Simulation summary

the reaction CH2CCHC* → CHCCHC* + H* on Rh(100)
functional: r²SCAN+rVV10//rev-vdW-DF2
remark: not checked against measurements
reaction energy with each species adsorbed separately: -0.46 eV

bond-breaking step CH₃OH* → CH₃O* + hydrogen adatom on iridium (211) with a preadsorbed CH₂CHCH₂ density of 1.8 nm⁻², lateral cell area: 1.09 nm²
functional: r²SCAN+rVV10//rev-vdW-DF2
remark: not checked against measurements
reaction energy with each species adsorbed separately: -0.87 eV